DFT results

- Cs2RbI3 (I4/mmm, tetragonal): r2SCAN+D3(BJ) CBM effective mass 0.35 m_0